reaction Zn(C2H5)(dmap)* → Zn(C2H5)* + dmap* on Cu(111), dmap: 1-dimethylamino-2-propoxide by harmonic transition-state theory on RPBE//rev-vdW-DF2 (remark: DFT didn't follow the whole path; the reactant is unbound in this method, so this means little) -> base-10 logarithm of the forward reaction rate constant in s⁻¹ at 200 °C 9.2, base-10 logarithm of the forward reaction rate constant in s⁻¹ at 300 °C 9.8, base-10 logarithm of the forward reaction rate constant in s⁻¹ at 400 °C 10.2